Simulation summary

crystal; space group; theory; result
K5AmO6; C2/m; r²SCAN; "O 2p orbital occupancy per atom 4.8; barycentre of the filled part of the O 2p band referenced to the valence band edge E_v -2.23 eV"
Sc3RuGa3Si2; P-62m; r²SCAN; "Ga 4p orbital occupancy per atom 2.3; DOS-weighted average of E − E_F over occupied Ga 4p states -3.72 eV; Si 3p orbital occupancy per atom 3.1; DOS-weighted average of E − E_F over occupied Si 3p states -3.25 eV"
Mg5Bi; Pmmn; r²SCAN; "Bi 6s orbital occupancy per atom 1.9; DOS-weighted average of E − E_F over occupied Bi 6s states -11.49 eV; Bi 6p orbital occupancy per atom 4.6; DOS-weighted average of E − E_F over occupied Bi 6p states -3.32 eV"
Ba3Al2Si2; Immm; r²SCAN; "Ba 5p orbital occupancy per atom 6.0; DOS-weighted average of E − E_F over occupied Ba 5p states -13.93 eV; Al 3p orbital occupancy per atom 2.6; DOS-weighted average of E − E_F over occupied Al 3p states -2.48 eV; Si 3p orbital occupancy per atom 3.8; DOS-weighted average of E − E_F over occupied Si 3p states -1.78 eV"
YScGaAl; F-43m; r²SCAN; "Y 4d orbital occupancy per atom 2.4; DOS-weighted average of E − E_F over occupied Y 4d states -2.44 eV; Sc 3d orbital occupancy per atom 1.8; DOS-weighted average of E − E_F over occupied Sc 3d states -1.71 eV; Ga 4s orbital occupancy per atom 1.2; DOS-weighted average of E − E_F over occupied Ga 4s states -6.70 eV"
La4PdPtI2; P2/m; r2SCAN+rVV10; "La 5d orbital occupancy per atom 2.1; DOS-weighted average of E − E_F over occupied La 5d states -2.45 eV; La 4f orbital occupancy per atom 0.2; DOS-weighted average of E − E_F over occupied La 4f states -2.57 eV; Pd 4d orbital occupancy per atom 9.1; DOS-weighted average of E − E_F over occupied Pd 4d states -3.96 eV"
alpha-Bi2O2(SeO3); -; r2SCAN+rVV10; "Bi 6s orbital occupancy per atom 1.8; barycentre of the filled part of the Bi 6s band referenced to the valence band edge E_v -7.87 eV; Bi 6p orbital occupancy per atom 1.3; barycentre of the filled part of the Bi 6p band referenced to the valence band edge E_v -3.51 eV; Se 4p orbital occupancy per atom 2.1; barycentre of the filled part of the Se 4p band referenced to the valence band edge E_v -4.92 eV"
TlAlSiO4; Pnma; r²SCAN; "Tl 6s orbital occupancy per atom 1.8; barycentre of the filled part of the Tl 6s band referenced to the valence band edge E_v -2.34 eV; Tl 6p orbital occupancy per atom 0.5; barycentre of the filled part of the Tl 6p band referenced to the valence band edge E_v -2.11 eV; Al 3p orbital occupancy per atom 0.7; barycentre of the filled part of the Al 3p band referenced to the valence band edge E_v -3.68 eV"
CsFeScTe3; P2_1/m; r2SCAN+rVV10; "Te 5s orbital occupancy per atom 1.8; barycentre of the filled part of the Te 5s band referenced to the valence band edge E_v -11.10 eV; Te 5p orbital occupancy per atom 4.8; barycentre of the filled part of the Te 5p band referenced to the valence band edge E_v -2.52 eV"
BaIr2Al9; P6/mmm; r²SCAN; "Ba 5p orbital occupancy per atom 5.9; DOS-weighted average of E − E_F over occupied Ba 5p states -14.11 eV; Ir 5d orbital occupancy per atom 8.2; DOS-weighted average of E − E_F over occupied Ir 5d states -4.10 eV; Al 3p orbital occupancy per atom 2.2; DOS-weighted average of E − E_F over occupied Al 3p states -3.64 eV"
Sr3AlO; Pm-3m; r2SCAN+rVV10; "Al 3p orbital occupancy per atom 3.5; DOS-weighted average of E − E_F over occupied Al 3p states -0.75 eV; O 2p orbital occupancy per atom 5.4; DOS-weighted average of E − E_F over occupied O 2p states -4.06 eV"
GdNiGe; Pnma; r²SCAN; "Gd 5d orbital occupancy per atom 2.2; DOS-weighted average of E − E_F over occupied Gd 5d states -2.60 eV; Gd 4f orbital occupancy per atom 7.1; DOS-weighted average of E − E_F over occupied Gd 4f states -4.92 eV; Ni 3d orbital occupancy per atom 8.8; DOS-weighted average of E − E_F over occupied Ni 3d states -1.77 eV"
La2Pt4AuSi3; P-4m2; r²SCAN; "La 5d orbital occupancy per atom 2.1; DOS-weighted average of E − E_F over occupied La 5d states -3.06 eV; La 4f orbital occupancy per atom 0.2; DOS-weighted average of E − E_F over occupied La 4f states -2.35 eV; Pt 5d orbital occupancy per atom 9.0; DOS-weighted average of E − E_F over occupied Pt 5d states -3.92 eV"
Sr3Ce2UAs6; C2/m; r2SCAN+rVV10; "As 4s orbital occupancy per atom 1.6; DOS-weighted average of E − E_F over occupied As 4s states -9.71 eV; As 4p orbital occupancy per atom 4.1; DOS-weighted average of E − E_F over occupied As 4p states -1.67 eV"
YCoSn; C2/m; r²SCAN; "Y 4d orbital occupancy per atom 2.1; DOS-weighted average of E − E_F over occupied Y 4d states -2.34 eV; Co 3d orbital occupancy per atom 8.0; DOS-weighted average of E − E_F over occupied Co 3d states -1.60 eV; Sn 5s orbital occupancy per atom 1.4; DOS-weighted average of E − E_F over occupied Sn 5s states -8.06 eV"
Na5Ti2Si2O9(PO4); P-1; r²SCAN; "Ti 3d orbital occupancy per atom 1.9; barycentre of the filled part of the Ti 3d band referenced to the valence band edge E_v -3.56 eV; Si 3p orbital occupancy per atom 0.9; barycentre of the filled part of the Si 3p band referenced to the valence band edge E_v -4.62 eV; P 3p orbital occupancy per atom 1.1; barycentre of the filled part of the P 3p band referenced to the valence band edge E_v -4.49 eV"